Simulation summary

Within HISS, W4Ru5Ag (space group C2/m) is found to have a computed E_gap of 0.00 eV.
Within HSE06, ZrAg2Ca2Se4S (space group Cm) is found to have a computed E_gap of 1.06 eV.
In3Al2Ga2N2As5 (space group Cm) was studied in PET-OMat-S (machine-learned potential), where its G_H equals 38.79 GPa, its Young's modulus E in the Hill approximation equals 98.27 GPa, its Poisson's ratio (Voigt–Reuss–Hill average) equals 0.267, its polycrystalline longitudinal sound velocity equals 4.867 km/s, its shear sound speed (polycrystalline) equals 2.745 km/s and its Debye temperature (elastic) equals 326.1 K.
Nb6Mg3O11 (space group P-3m1) (-0.75% biaxial strain in the (10-10) plane) was studied in LC-ωPBE, where its computed E_gap equals 6.37 eV.
Within PBEsol, AuNiRh2Mg4 (space group R-3m) is found to have a DOS within ~0.2 eV of E_F of 0.235 states/eV per atom.
Within r2SCAN, Sn2FeBa3O9 (space group P-3m1) (+0.8% uniaxial strain along [11-20]) is found to have a unit-cell edge length a of 5.761 Å, a cell parameter along the c axis of 7.058 Å, a density ρ of 6.916 g/cm3, an average nearest-neighbor distance of 2.176 Å, a shortest Fe nearest-neighbour distance of 1.951 Å and a distance from iron to the furthest atom in its first coordination sphere of 1.990 Å.
Li5PSe (space group P4/mmm) was studied in HSE12, where its volume equals 14.9 A^3/atom.
PdNa2Br6 (space group R-3) was studied in rev-vdW-DF2, where its electron effective mass equals 1.67 mₑ.
Within HSE06, PbSnBe2Sb4 (space group I-4) is found to have a computed E_gap of 0.00 eV.
Within r2SCAN+rVV10, Cs8SeSTe2 (space group P2/m) is found to have an electron effective mass of 0.33 mₑ.
Within PBEsol, Ta6TiZr3Si8 (space group P1) is found to have a ΔE_f of -0.84 eV/atom.
Within LDA, GeBi2Se2Te2 (space group R-3m) (at 4 GPa) is found to have a DOS within ~0.2 eV of E_F of 0.395 states/eV per atom.
CoTa (space group R-3m) was studied in r2SCAN, where its computed E_gap equals 0.00 eV.
Within MACE-MPA-0 (machine-learned potential), TiCaGe2O7 (space group C2) (remark: without LO-TO splitting) is found to have a top zone-centre optical mode of 808 1/cm.
Within PBEsol, Al2CuO4 spinel (at 9 GPa) is found to have a computed E_gap of 0.00 eV.
GdPdGa (space group P-62m) was studied in PBEsol, where its volume equals 19.4 A^3/atom.
AlCuTi4 (space group P4/mmm) (+1.5% biaxial strain in the (110) plane) was studied in r2SCAN, where its DOS within ~0.2 eV of E_F equals 0.846 states/eV per atom, its E_strained − E_unstrained equals 3.805 meV/atom and its average of the two in-plane principal stresses (tension taken as positive) equals 2.482 GPa.
U2Ru2Ga (space group P4/mbm) was studied in PBEsol, where its density ρ equals 13.67 g/cm3, its average nearest-neighbor distance equals 2.648 Å, its unit-cell edge length a equals 7.192 Å, its cell parameter along the c axis equals 3.513 Å and its mean bond length between the Ru site and its 9 nearest neighbours equals 2.780 Å.
Ni2Co3 (space group P4/mmm) was studied in PBEsol, where its lowest q = 0 optical phonon frequency ν_opt (minus sign if imaginary) equals 76.97 1/cm.
Pt4SnS7Se3 (space group P3m1) was studied in LDA, where its DOS within ~0.4 eV of E_F equals 0.116 states/eV per atom.
Within LDA, TaRuW2Mo2 (space group I4/mmm) is found to have a DOS within ~0.4 eV of E_F of 0.963 states/eV per atom.
Within PET-MAD-S 1.6 (machine-learned potential), RbLiHgTe2 (space group I-4m2) is found to have a volume of 32.5 A^3/atom.
BiInS2 (space group R-3m) was studied in r2SCAN, where its computed E_gap equals 0.00 eV.
Within HSE06, Ca2RuAg3O6 (space group C2/m) is found to have a computed E_gap of 1.52 eV.